crystal, symmetry, theory, remark, site magnetic moment (max.) [μ_B], μ_0M_s [T], energy gain of the FM state over the most stable alternative spin configuration [meV per magnetic atom]
Rb3Sc2CrO6, C2/m, DFT-r2SCAN, the magnetic order is undecided, 2.50, 0.21, 0.0